Computed values

Formula & Space group & Case & Functional & Remark & Result \\
\hline
Na$_{4}$FeS$_{4}$ & P$\bar{4}$2$_{1}$c & - & r²SCAN+rVV10 & the magnetic order is undecided & largest site-resolved magnetic moment 3.16 μB; saturation magnetisation μ_0M_s 0.24 T; min(E$_{non}$-FM) − E$_{FM}$ 1 meV per magnetic atom \\
Pt$_{2}$SbAs$_{3}$ & P2$_{1}$ & (010)-oriented surface & r²SCAN+rVV10 & - & E$_{surf}$ 1.31 J m⁻² \\
BaAgZnAlTe4 & I-4 & (211) surface & r²SCAN+rVV10 & - & E$_{surf}$ 0.38 J m⁻² \\
Ca$_{3}$SbN & Cmcm & - & r²SCAN & - & crystallographic density D$_{x}$ 3.57 g/cm³; decomposition energy (negative if stable) 260 meV atom⁻¹; E$_{coh}$ per atom 3.76 eV per atom; DOS(E$_{F}$) 0.36 per eV per atom \\
La3Co4Si4Cl & I-4m2 & - & r²SCAN & - & crystallographic density D$_{x}$ 5.80 g/cm³; decomposition energy (negative if stable) -4 meV atom⁻¹; E$_{coh}$ per atom 5.12 eV per atom; DOS(E$_{F}$) 0.44 per eV per atom \\
NaFe$_{10}$Co$_{12}$Bi$_{2}$ & Pmma & - & r²SCAN & - & crystallographic density D$_{x}$ 8.22 g/cm³; decomposition energy (negative if stable) 47 meV atom⁻¹; E$_{coh}$ per atom 4.52 eV per atom; DOS(E$_{F}$) 0.30 per eV per atom \\
Sr$_{3}$AsN & Pnma & neutral N vacancy ($\mathrm{V_{N}}$), N-rich limit & r²SCAN & - & formation enthalpy 2.90 eV \\
Sr$_{9}$Lu$_{3}$ScGa$_{2}$O$_{18}$ & P$\bar{3}$ & - & PBEsol, at the ground state's structure & - & estimated depth of the Ce³⁺ 5d level below the conduction band edge 0.54 eV \\
Nb$_{3}$Ir & P4/mmm & - & r²SCAN & - & formation energy -0.30 eV per atom \\
LiBiO2(OH)2 & Pm & - & r²SCAN+rVV10 & - & formation energy -1.20 eV per atom \\
HfTiAu$_{2}$ & P4mm & - & r²SCAN & - & K$_{0}$ 147 GPa \\
Ir$_{5}$Ge$_{3}$ & R$\bar{3}$m & (01$\bar{1}$2)-oriented surface & r²SCAN & - & work function φ 4.95 eV \\